When CuGa5Se8 (copper gallium selenide) (F-43m) is calculated with optB88-vdW, the density of states within about 0.4 eV of the Fermi energy is 0.273 states/eV per atom.
When Sn2BiTaO6 (tin bismuth tantalum oxide) (Pmm2) is calculated with LDA, the electron effective mass m* is 0.60 m_0.
When Ho2Pr2Co2As5 (P-3m1) is calculated with PBE, the V/N is 22.2 Å³/atom.
When Ce2TaPO8 (Cm) is calculated with PBE, the enthalpy of formation is -2.76 eV/atom.
When MgCd2S2Se (P3m1) is calculated with LDA, the lowest zone-centre optic mode frequency (negative when imaginary) is 33.55 1/cm.
We ran rSCAN on a nanosheet of Sn3PbO4 (tin lead oxide) (uniaxially strained in-plane by -1.6%, normal to a shortest lattice vector) (remark: doubtful) and found that its ionization potential (IP) is 5.81 eV.
We ran r2SCAN on PtNiSi2 (platinum nickel silicide) (Pmc21) and found that its length of lattice vector a is 3.444 angstrom, its unit-cell edge length b is 5.812 angstrom, its length of lattice vector c is 5.382 angstrom, its D_calc is 9.556 g cm⁻³, its avg. NN distance r_NN is 2.317 angstrom and its shortest Si–neighbor distance in the first coordination shell is 2.294 angstrom.
When HfTaGe2 (hafnium tantalum germanide) (P4/mmm) is calculated with LDA, the density of states within about 0.2 eV of the Fermi energy is 0.497 states/eV per atom and the ⟨v_F⟩ is 4.953 10⁵ m/s.
We ran r2SCAN on Pt3PdGe2Si2 (Pm) and found that its shortest Si–neighbor distance in the first coordination shell is 2.395 angstrom and its longest Si–X distance (X = first-shell neighbor) is 2.616 angstrom.
We ran PBEsol on the Mn-Fe-Pt compound MnFePt6 (Fm-3m) and found that its net magnetic moment μ is 1.08 Bohr magnetons per atom.
When a nanosheet of VMoO5 (vanadium molybdenum oxide) (uniaxially strained in-plane by +1%, normal to a shortest lattice vector) is calculated with r2SCAN, the ionization potential (IP) is 6.24 eV.
We ran PET-MAD-S 1.6 (machine-learned potential) on zinc-blende GaSb (-1.5% axial strain in the [110] direction) and found that its strain energy is 1.681 meV atom⁻¹ and its applied uniaxial stress (σ > 0 for tension) is -1.205 GPa.
We ran AM05 on Ca3P2As4I4 (P3m1) and found that its V/N is 33.4 Å³/atom.
When GaAl2F9 (P4/mmm) is calculated with PBEsol, the elastic stiffness c13 is 36.58 GPa, the elastic stiffness c33 is 316.6 GPa, the elastic stiffness c44 is 41.81 GPa, the Poisson's ratio from the Hill-averaged bulk and shear moduli is 0.274, the polycrystalline P-wave velocity is 8.407 km s⁻¹ and the v_t (polycrystal) is 4.689 km s⁻¹.
We ran Tersoff (force field) on Ge5Si (P3m1) (+0.75% biaxial strain in the (11-20) plane) and found that its V/N is 22.4 Å³/atom.
We ran PBEsol on KBiZr2O6 (P4/mmm) and found that its V/N is 13.9 Å³/atom.